First-principles data

- Ti(HBr)NBr₂* on N/Ti-terminated TiN(100): rev-vdW-DF2 (remark: a bond is so stretched that an adsorbate may be little more than its pieces; some starts fell apart, so it may be short-lived) internal Ti-N bond length of the adsorbate 1.72 angstrom